{"compound": "ordered In1.5Ga0.5Te5", "space_group": "#8", "method": "TPSSh", "computed energy band gap [eV]": 1.4}
{"compound": "ZrCo6Si6", "space_group": "#191", "method": "PBEsol", "computed energy band gap [eV]": 0.0}
{"compound": "ZnSnO3", "space_group": "#62", "method": "DSH", "computed energy band gap [eV]": 3.8, "lab value": "ZnSnO3 (phase not stated): band gap = 3.5 eV (1e+20 carriers per cm³)"}
{"compound": "Sc2RuIn", "space_group": "#123", "system": "(110) facet, 4.6-Å-thick slab", "method": "r2SCAN", "computed energy band gap [eV]": 0.0}
{"compound": "Bi2SeO6", "space_group": "Ccce", "system": "(110) surface, 5.3 Å film", "method": "HSE06", "computed energy band gap [eV]": 4.4}
{"compound": "FeRhCoGa", "space_group": "F-43m", "system": "(110) surface, 6.2 Å film", "method": "PBEsol+DMFT", "computed energy band gap [eV]": 0.0}
{"compound": "La3Y3P2As4", "space_group": "#5", "method": "r²SCAN-L", "computed energy band gap [eV]": 0.0}
{"compound": "VPd5Au2", "space_group": "I4/mmm", "system": "(100) surface, 9.8 Å film", "method": "HSE06", "computed energy band gap [eV]": 0.0}